DFT results

| formula | space group | system | theory | remark | binding energy to the dislocation (positive = attractive) at a Fermi level 0.49 eV above the VBM [eV] | binding energy to the dislocation (positive = attractive) at a Fermi level 2.91 eV above the VBM [eV] |
|---|---|---|---|---|---|---|
| hexagonal carborundum (SiC) | P6$_{3}$mc | interstitial B at the core of the basal 90° Shockley partial dislocation with C core atoms, 4H polytype, Burgers vector 1/3⟨1-100⟩, line along ⟨11-20⟩, glide plane (0001), core structure: glide set, with the double-period reconstruction, one defect per 12.3 Å of line | HSE06 on r2SCAN geometries | the same calculation in r2SCAN missed its lab check in Si; the core shifts or is rebuilt, so it depends on the defects' spacing | 3.09 | 7.13 |